First-principles data

r2SCAN+rVV10 gives TiCuGe (Pnma) a magnetization M of 0.00 Bohr magnetons per atom.
r²SCAN predicts that TlLaTeSe (F-43m) has a magnetization M of 0.00 Bohr magnetons per atom.
r²SCAN predicts that Ba2Re6S11 (R-3c) has a magnetization M of 0.00 Bohr magnetons per atom.
optB86b-vdW gives Pd2Pt (Immm) a magnetization M of 0.00 Bohr magnetons per atom.
r²SCAN gives Li19Cu2Zn3Si8 (P-6m2) a magnetization M of 0.00 Bohr magnetons per atom.
r²SCAN gives VMnFe2 (Fm-3m) a magnetization M of 1.35 Bohr magnetons per atom.
r2SCAN0 gives Lu2ZrO5 (Cmc21) a magnetization M of 0.00 Bohr magnetons per atom.
r²SCAN predicts that Mg2AlTi9N12 (P2/m) has a magnetization M of 0.00 Bohr magnetons per atom.
r²SCAN gives BN (Imm2) a magnetization M of 0.00 Bohr magnetons per atom.
r2SCANh gives Hf2(CN2)F6 (P42/mcm) a magnetization M of 0.00 Bohr magnetons per atom.
r2SCAN+rVV10 gives Ag2Au2Sn (R-3m) a magnetization M of 0.00 Bohr magnetons per atom.
r2SCAN+rVV10 predicts that half-Heusler TiNiSb has a magnetization M of 0.00 Bohr magnetons per atom.